Calculated properties

Task: estimate the rev-vdW-DF2 result for H adsorbed on the Si-terminated (112) surface of tetragonal MoSi2 with 14.5 preadsorbed O atoms per nm² (1.24 nm² cell) (remark: this method missed its lab check on clean surfaces; the surface itself rearranges; the layer has a lower arrangement that the search missed; may include a further rebuilding of the surface).
Answer: ΔEf (vs. H2(g)) -0.59 eV and weakening of adsorption relative to the clean surface (positive if weaker) -0.07 eV

Task: estimate the detailed balance with unit sticking on r²SCAN+rVV10//rev-vdW-DF2 result for Al(C2H5)F2 on Al-terminated Al3Ti(110) (remark: the same calculation in rev-vdW-DF2 missed its lab check on binding energies).
Answer: log10 k_des (s⁻¹) at 200 °C -4.7, log10 k_des (s⁻¹) at 300 °C -0.7 and log10 k_des (s⁻¹) at 400 °C 2.0

Task: estimate the ωB97M-V//ωB97X-D3(BJ) result for gaseous Mo(C4H6) (name: (butadiene)molybdenum) (remark: a ground state's spin is unsure).
Answer: multiplicity of the most stable spin state 3

Task: estimate the r²SCAN+rVV10 result for CH3F adsorbed on hydroxylated α-Al2O3(0001) with 15.3 × 10¹⁴ bridging OH per cm² (coverage 0.73 per nm², intact).
Answer: net atoms-in-molecules (Bader) charge on the adsorbate -0.01 e and adsorbate-induced shift of the vacuum level -0.11 eV

Task: estimate the rev-vdW-DF2 result for the reaction of adsorbed hfac with adsorbed H2O to give adsorbed Hhfac and adsorbed OH on Ir(211) (Hhfac: hexafluoroacetylacetone (enol), hfac: hexafluoroacetylacetonate).
Answer: dTS(O-H), breaking bond 1.20 Å, r(O···H) of the newly forming bond in the transition structure 1.25 Å, magnitude of the imaginary vibrational wavenumber at the saddle point, slab kept rigid 742 cm^-1, net charge on the adsorbate at the saddle point (Bader partitioning) -1.13 e and ZPE difference between transition state and initial state -0.10 eV

Q: What does optB88-vdW//r²SCAN+rVV10 give for the reaction MoCl5 → MoCl4* + Cl* at a full inhibitor layer of acetylacetone (enol) (bound by Hacac + OH* → C5H7O2* + H2O; 2.8 per nm²) on wurtzite CoO(0001) with 5.7 bridging OH per nm² (a model of native cobalt oxide) (1.40 nm² cell) (remark: not checked against measurements; a higher saddle may lie on the way; from a constrained structure, not a true saddle; its electronic state is in doubt; this method nearly closes the oxide's gap)?
A: The energy of the transition state with respect to the separated reactants is -2.26 eV, the surface reaction barrier starting from the adsorbed state is 1.03 eV and the ΔETS, inhibited minus uninhibited surface, each at its best site is 1.69 eV.

Task: estimate the PBE0-D3(BJ)//ωB97X-D3(BJ) result for the gas-phase dissociative electron attachment e⁻ + AlH3(OMe2) → AlH2(OMe2) + H⁻ (remark: not checked against measurements).
Answer: reaction threshold energy from thermochemistry at 0 K 2.94 eV

Q: What does transition-state theory on ωB97M-V//r²SCAN+rVV10 give for the etch step CF4(g) → CF3 (on 1 O) + F (on 1 Hf) (CF4 breaking its C-F bond) on bare (-111) surface of monoclinic HfO2 (1.31 nm² cell) (remark: not checked against measurements)?
A: The log10 of the gas-surface reaction rate per open site in s⁻¹ at 1 Torr and 25 °C, gas phase as the initial state is -29.6, the log10 of the gas-surface reaction rate per open site in s⁻¹ at 1 Torr and 250 °C, gas phase as the initial state is -16.0, the log10 of the gas-surface reaction rate per open site in s⁻¹ at 1 Torr and 600 °C, gas phase as the initial state is -8.5, the lg(k/s⁻¹) at 25 °C, reactant already adsorbed is -25.5, the lg(k/s⁻¹) at 250 °C, reactant already adsorbed is -9.2 and the lg(k/s⁻¹) at 600 °C, reactant already adsorbed is -0.6.

Q: What does DFT-HSE06 give for non-crystalline In-Ga-Zn oxide with In, Ga and Zn in a 1:2:1 molar ratio (remark: a learned potential made the glass; not checked against measurements)?
A: The mean effective mass of electrons is 0.276 m0.

Task: estimate the HISS result for a Si dangling bond (backed by three O) with added S near the interface of SiO2 on Si(001) (3.1 Å into the amorphous SiO2 from interface 1) (remark: one site in one model; the site was built around H, so may be tight; a lower structure may be missing; not checked against measurements).
Answer: dissociation energy for release of a free S atom, defect charge q = 0 in both initial and final states 3.91 eV, dissociation energy for release of a free S atom, defect charge q = -1 in both initial and final states 5.41 eV, binding energy referenced to a single S atom in vacuum (p-type limit with EF at the Si VBM, positive for exothermic binding) 3.48 eV, E_bind (isolated S atom reference, EF = EV + Eg/2 of Si, > 0 if bound) 4.22 eV and binding energy Eb with respect to a free S atom (EF at the Si CBM, Eb > 0 if bound) 4.92 eV

Q: What does ωB97M-V//ωB97X-D3(BJ) give for the gas-phase dissociation SiFClI → SiClI + F (remark: not checked against measurements)?
A: The dissociation energy at 0 K is 4.55 eV.

Q: What does LAK on r²SCAN geometries give for germanium-doped 4H-SiC (P6_3mc) containing 1.3×10²¹ cm⁻³ of substitutional Ge_C (2.78% of that sublattice) (periodic array of neutral dopants, site beside 4 Si (quasi-cubic), at the undoped r2SCAN lattice, site symmetry 3m, no spin-orbit coupling) (remark: not checked against measurements; another form is close in energy, and other methods may prefer it; the valence band edge is ill-defined)?
A: The theoretical mean energy of the Ge p level in the gap (above the valence band edge) is 0.24 eV, the theoretical bottom of the Ge p level in the gap (above the valence band edge) is -0.40 eV, the theoretical top of the Ge p level in the gap (above the valence band edge) is 0.72 eV, the electron occupancy of the Ge p-derived defect level in the gap is 100 % and the share on Ge of the Ge p level in the gap is 27 %.